Simulation summary

Q: What does LDA give for the (11-20) facet of InGaAsSb [R3m, No. 160] (6.6 Å thin film)?
A: The ionization energy is 4.91 eV.

Task: estimate the r2SCAN result for the (010) facet of CdSb (cadmium antimonide) [Pbca, No. 61] (8.3 Å thin film).
Answer: ionization energy 4.67 eV